W4TeSe7 in Cm, #8 by LDA (remark: doubtful: it includes the strain energy of another functional's geometry) → alloy formation enthalpy from the P63/mmc parent compounds WSe2 and WTe2 8.480 meV per atom